First-principles data

Calculations on Ge<sub>3</sub>SeTe<sub>2</sub> [I4/mmm] with HSEsol yield an absorption edge at α = 10 μm⁻¹ of 0.765 eV, an optical reflectivity at a wavelength of 589 nm of 76.16 %, a refractive index at a wavelength of 589 nm of 4.360, an extinction coefficient k at 589 nm of 6.665, a refractive index at a wavelength of 193 nm of 1.039 and an extinction coefficient k at 193 nm of 1.257.